DFT results

compound, symmetry, functional, result
YGaN2, No. 160, GGA-PBEsol, mean atomic volume 14.5 Å³ per atom
SrMgInZn, No. 160, WC, density of states within about 0.2 eV of the Fermi energy 0.568 states/eV per atom; mean magnitude of the group velocity on the Fermi surface 5.048 10⁵ m/s